Calculated properties

formula	case	theory	remark	result
OH-terminated amorphous SiO₂ (4.1 OH nm⁻²)	reaction O-H* + O-Al(OMe)2* → (O)2Al(OMe)* + MeOH (later ligand exchange; following O-H* + Al(OMe)3 → O-Al(OMe)2* + MeOH; the grafted Al is bonded to one O and one OH of the surface), calculated in a cell of 1.45 square nanometers	r2SCAN+rVV10	this method missed its lab check on barriers; one patch of a glass that a learned potential made	energy barrier 0.11 eV; back-reaction barrier from the surface-bound products 0.23 eV; overall ΔE‡ including the desorption step (greatest rise from any state to any that follows it) 1.78 eV
amorphous Al₂O₃ surface with an OH density of 7.2 nm⁻²	reaction O-H* + SiMe3(NMe2) → O-SiMe3* + HNMe2 (first ligand exchange), cell cross-section 1.11 nm² parallel to the surface	RPBE//r2SCAN+rVV10	r2SCAN+rVV10 missed its lab check on barriers; one patch of a glass that a learned potential made; the barrier may be largely the molecule's release from another site; the saddle may be that of another motion	kinetic barrier, largest minimum-to-TS energy rise 0.41 eV; saddle-point energy relative to the separated reactants 0.88 eV; reverse reaction barrier, largest minimum-to-saddle-point rise 1.39 eV
amorphous Si2N2O with 1.7 NH2, 3.4 OH and 3.4 NH per nm²	etch step (*N)(*O)2SiF + H2O(g) → (*N)(*O)SiF(OH) + *OH (H2O breaking the Si-O back bond), at the Si that starts bonded to F at 1.59, O at 1.62, O at 1.62 and N at 1.70 Å, whose 1.62 Å bond breaks, 1.18 nm² cell	HSE06-D3(BJ)//r2SCAN+rVV10	r2SCAN+rVV10 missed its lab check on barriers; its edge-sharing tetrahedra may be unusually reactive; one patch of a glass that a learned potential made; one site of one small amorphous model; the surface is metastable, as it has a lower form	barrier height ΔE‡ above the adsorbed pre-reaction complex 1.65 eV; relative TS energy (separated reactants = 0) 0.83 eV; energy barrier for the reverse reaction 0.96 eV
hydroxylated (0001) surface of hexagonal La₂O₃ with 10.0 OH groups per nm²	reaction O-H* + O-Ti(NMe2)3* → (O)2Ti(NMe2)2* + HNMe2 (later ligand exchange; following O-H* + Ti(NMe2)4 → O-Ti(NMe2)3* + HNMe2; the grafted Ti is bonded to one O and one OH of the surface), cell cross-section 1.20 nm² parallel to the surface	ωB97M-V//r2SCAN+rVV10	r2SCAN+rVV10 missed its lab check on barriers	reaction barrier 0.33 eV; reverse barrier height with respect to the products in their adsorbed state 0.17 eV